Al3 As2 Sb1 [P3m1] was studied in PBEsol (remark: without LO-TO splitting), where its highest Γ-point phonon frequency equals 367 1/cm.
Ti4PtAl7 [Pmmm] was studied in WC, where its computed E_g equals 0.00 eV.
Within GFN1-xTB (tight binding), hexagonal close-packed Ru ((0001) in-plane biaxial strain of -0.5%) is found to have a lowest optical-branch frequency at the BZ center (negative for an imaginary mode) of 158.8 1/cm.
Al2 As3 Ga4 N3 [P3m1] ((0001) in-plane biaxial strain of -3%) was studied in LDA, where its mean density of states in a window of roughly ±0.4 eV centred on E_F equals 0.140 states/eV per atom, its strain energy equals 17.39 meV/atom and its average in-plane normal stress (+ tensile, − compressive) equals -5.700 GPa.